Simulation summary

When amorphous Te0.7Ge0.3 is calculated with hybrid DFT (HSE06) (remark: a learned potential made the glass), the calculated bandgap without tail states is 1.17 eV.
When amorphous As35Sb25Se40 is calculated with r2SCAN+D3 (remark: a learned potential made the glass), the calculated bandgap without tail states is 1.37 eV.
When amorphous Ge5Se50Si18Te26.9 is calculated with r2SCAN+D3 (remark: a learned potential made the glass), the calculated bandgap without tail states is 1.56 eV.
When amorphous Ge31Sb25Se34.8Te9.2 is calculated with r2SCAN+D3 (remark: a learned potential made the glass), the calculated bandgap without tail states is 1.16 eV.
We ran hybrid DFT (HSE06) on amorphous As40S38.4Se21.6 (remark: a learned potential made the glass) and found that its calculated bandgap without tail states is 2.50 eV.
We ran hybrid DFT (HSE06) on amorphous As24Ge24Se52 (remark: a learned potential made the glass) and found that its calculated bandgap without tail states is 2.12 eV.
We ran hybrid DFT (HSE06) on amorphous As27Ge6Sb12Te55 (remark: a learned potential made the glass) and found that its calculated bandgap without tail states is 1.26 eV.
We ran hybrid DFT (HSE06) on amorphous Ge23Si7Se70 (remark: a learned potential made the glass) and found that its calculated bandgap without tail states is 2.38 eV.
We ran hybrid DFT (HSE06) on amorphous Si13Sb11Te76 (remark: a learned potential made the glass) and found that its calculated bandgap without tail states is 1.41 eV.
When amorphous Ge19Se74Si7 is calculated with hybrid DFT (HSE06) (remark: a learned potential made the glass), the calculated bandgap without tail states is 2.48 eV.
When amorphous Ge27Si13Te60 is calculated with hybrid DFT (HSE06) (remark: a learned potential made the glass), the calculated bandgap without tail states is 1.39 eV.
We ran r2SCAN+D3 on amorphous Ge24Sb22Si6Te48 (remark: a learned potential made the glass) and found that its calculated bandgap without tail states is 1.02 eV.